Task: estimate the r²SCAN result for Rh2MnTi [No. 123].
Answer: wavelength of the reflectance dip 560 nm and reflectance R(λ_dip) 50 %

Q: What does r²SCAN give for BiIn2Ag2 [No. 127]?
A: The partial DOS of Ag 4d states at EF per eV and Ag atom is 0.045, the partial DOS of In 5s states at EF per eV and In atom is 0.15, the partial DOS of In 5p states at EF per eV and In atom is 0.30, the partial DOS of Bi 6s states at EF per eV and Bi atom is 0.036 and the partial DOS of Bi 6p states at EF per eV and Bi atom is 0.56.

Task: estimate the r²SCAN result for Zr2AsN [No. 194].
Answer: unsigned quadrupole coupling constant (QCC) of As 11.5 MHz, highest nuclear quadrupole resonance frequency of arsenic 5.77 MHz, EFG tensor eigenvalue Vzz for N -0.21 ×10²¹ V/m², electric field gradient asymmetry η at the nitrogen nucleus 0.00, unsigned quadrupole coupling constant (QCC) of N 0.103 MHz and highest nuclear quadrupole resonance frequency of nitrogen 0.077 MHz

Q: What does r²SCAN give for GaCo2MnC [No. 123]?
A: The plasma energy is 1.82 eV, the square root of the mean-square Fermi velocity is 1.89 ×10⁵ m/s, the λ × ρ0 is 32.1 ×10⁻¹⁶ Ω m², the smallest principal plasma frequency is 1.61 eV, the maximum plasma energy ħω_p is 2.18 eV and the figure of merit ρλ along the optimal transport axis is 23.5 ×10⁻¹⁶ Ω m².

Task: estimate the r²SCAN result for AuIr2Ba6 [No. 162].
Answer: interband ε2 at 0.5 eV 27, interband ε2 at 0.75 eV 14, interband ε2 at 1 eV 14, interband ε2 at 1.25 eV 13, interband ε2 at 1.5 eV 11 and interband ε2 at 2 eV 8.4

Task: estimate the r²SCAN result for Rh3ScAs2 [No. 12].
Answer: mean Bader atomic volume of scandium 11.5 Å^3, mean Bader atomic volume of rhodium 17.2 Å^3 and mean Bader atomic volume of arsenic 16.5 Å^3

Task: estimate the r²SCAN result for scandium sesquisulfide [No. 2].
Answer: 24 component of the elastic stiffness tensor in Voigt notation 0.2 GPa, 25 component of the elastic stiffness tensor in Voigt notation 2.7 GPa, 26 component of the elastic stiffness tensor in Voigt notation -0.5 GPa, 34 component of the elastic stiffness tensor in Voigt notation 0.2 GPa, 35 component of the elastic stiffness tensor in Voigt notation -0.1 GPa and 36 component of the elastic stiffness tensor in Voigt notation 0.2 GPa

Q: What does r²SCAN give for AuPd12Mg3 [No. 123]?
A: The average imaginary part of the interband relative permittivity (800–2500 nm) is 42.

Task: estimate the r2SCAN+rVV10 result for BiAu2Y2 [No. 127].
Answer: real part of the dielectric function at 633 nm -6.7 and optical dielectric constant (imaginary part, 633 nm) 21

Task: estimate the HSE06 result for KAg2CeCl8 [P-1].
Answer: theoretical energy gap 0.5 eV

Task: estimate the r2SCAN+U result for NpNa2Cs3Cl9 [No. 164].
Answer: convex hull distance ΔE_hull 27 meV per atom and D_calc 3.44 g/cm³

Q: What does r2SCAN+rVV10 give for C2H6N4O [No. 14]?
A: The me* is 2.00 m_0.

Task: estimate the r²SCAN result for LuBiO3 [R-3].
Answer: me* 0.75 m_0

Q: What does r2SCAN+SOC give for C16H16Ag2F6N2O6S4 [P-1]?
A: The magnitude of the valence-band spin splitting is 0.00 meV, the k-linear spin-splitting coefficient of the valence band is 0.00 eV Å, the conduction band spin-splitting energy is 0.00 meV and the CB spin-splitting coefficient α is 0.00 eV Å.

Task: estimate the r²SCAN result for Ta3ScC4 [No. 65].
Answer: interband ε2 at 0.5 eV 52, interband ε2 at 0.75 eV 16, interband ε2 at 1 eV 10, interband ε2 at 1.25 eV 8.0, interband ε2 at 1.5 eV 6.4 and interband ε2 at 2 eV 5.9

Q: What does r²SCAN give for ScZrTi2As2 [I4mm]?
A: The bulk resistivity times mean free path along the axis where the product is largest is 49.8 ×10⁻¹⁶ Ω m².

Q: What does r2SCAN shifted to the HSE06 gap give for Ca2O2F5 [No. 65]?
A: The static index of refraction (electronic only) is 1.83, the electronic part of the relative permittivity (εel) is 3.35, the real refractive index (589 nm) is 2.38, the long-wavelength birefringence is 0.684, the Δn(589 nm) is 1.395 and the direct absorption edge (α = 1 μm⁻¹) is 1.32 eV.

Q: What does r2SCAN+U give for U3NiCs2O12 [No. 166]?
A: The me* is 43.00 m_0.

Q: What does r²SCAN give for CuLaPO [No. 129]?
A: The ⟨q_Bader⟩(La) is 2.01 e, the ⟨q_Bader⟩(Cu) is 0.25 e, the ⟨q_Bader⟩(P) is -0.92 e and the ⟨q_Bader⟩(O) is -1.34 e.

Task: estimate the r²SCAN result for CuZr4Ge [No. 124].
Answer: Cu–Cu nearest-neighbor distance 2.69 Å, Ge–Ge nearest-neighbor distance 2.69 Å and NN Zr–Cu separation 2.82 Å

Task: estimate the r2SCAN+rVV10 shifted to the HSE06 gap result for Na2Mg2(C2O4)3·2H2O [No. 14].
Answer: refractive index n for 589 nm light polarised at 8° to the c axis 1.48, refractive index for 589 nm light polarised parallel to the b-axis 1.59 and refractive index at 589 nm for light polarized almost perpendicular to the bc plane 1.61

Task: estimate the r²SCAN result for Ga5Ag3Ba2 [No. 115].
Answer: number of electrons in occupied 5p states per Ba atom 5.9, mean energy of the filled barium 5p states measured from the Fermi level -13.68 eV, number of electrons in occupied 4d states per Ag atom 9.8, mean energy of the filled silver 4d states measured from the Fermi level -5.02 eV, number of electrons in occupied 4s states per Ga atom 1.3 and mean energy of the filled gallium 4s states measured from the Fermi level -6.00 eV

Q: What does r2SCAN+rVV10 give for C14H13AuClN3 [No. 2]?
A: The convex hull distance ΔE_hull is 209 meV per atom, the cohesive energy Ec is 4.98 eV per atom, the D_calc is 2.28 g/cm³ and the E_form (SOC) is -0.044 eV per atom.

Q: What does r²SCAN give for ScAgP2O7 [No. 14]?
A: The mean Bader atomic volume of silver is 20.5 Å^3, the mean Bader atomic volume of scandium is 8.3 Å^3, the mean Bader atomic volume of phosphorus is 2.8 Å^3 and the mean Bader atomic volume of oxygen is 15.1 Å^3.

Task: estimate the r²SCAN result for ZnFe14Ge [No. 65].
Answer: plasma energy 4.50 eV, square root of the mean-square Fermi velocity 4.52 ×10⁵ m/s, λ × ρ0 13.4 ×10⁻¹⁶ Ω m², smallest principal plasma frequency 4.14 eV, maximum plasma energy ħω_p 4.84 eV and figure of merit ρλ along the optimal transport axis 10.6 ×10⁻¹⁶ Ω m²

Q: What does r2SCAN+U give for CrMgF5 [No. 14]?
A: The cell volume per atom is 12 Å³ per atom.

Task: estimate the r²SCAN result for Ga2Mg2SrN4 [No. 8].
Answer: number of electrons in occupied 4s states per Ga atom 0.8, gallium 4s band centre (filled states only, valence band top at zero) -7.70 eV, number of electrons in occupied 4p states per Ga atom 1.0, gallium 4p band centre (filled states only, valence band top at zero) -3.05 eV, number of electrons in occupied 2p states per N atom 4.6 and nitrogen 2p band centre (filled states only, valence band top at zero) -1.86 eV

Task: estimate the r2SCAN+U shifted to the HSE06 gap result for Fe2MgBa2B2P4O18 [No. 1].
Answer: static index of refraction (electronic only) 1.69, electronic part of the relative permittivity (εel) 2.85, real refractive index (589 nm) 1.70, long-wavelength birefringence 0.018, Δn(589 nm) 0.019 and Abbe number Vd 65

Q: What does r²SCAN give for Pd6WNb [No. 25]?
A: The interband ε2 at 3 eV is 30 and the interband ε2 at 5 eV is 7.8.

Task: estimate the r2SCAN+U result for ReMn3O6 [No. 1].
Answer: mean Bader atomic volume of manganese 9.8 Å^3, mean Bader atomic volume of rhenium 9.4 Å^3 and mean Bader atomic volume of oxygen 11.9 Å^3

Task: estimate the r²SCAN result for Sn2AgPt9 [No. 123].
Answer: bulk resistivity times mean free path along the axis where the product is largest 17.2 ×10⁻¹⁶ Ω m²

Q: What does r2SCAN+rVV10 give for Ba6Sb2I3Cl [No. 12]?
A: The formation energy is -1.7 eV per atom.